Calculated properties

## In6GaAlP8 [Pm, monoclinic]
GFN1-xTB (tight binding) results
lowest Γ-point phonon frequency excluding acoustic modes (imaginary reported as negative): 40.08 cm-1